Calculated properties

[PW91] triclinic Si3Ge9N16 (P1, triclinic) (remark: doubtful: it includes the strain energy of another functional's geometry): formation energy = -0.33 eV/atom
[PBE+D3] orthorhombic Al2PAs (Pmn21, orthorhombic): formation energy = -0.57 eV/atom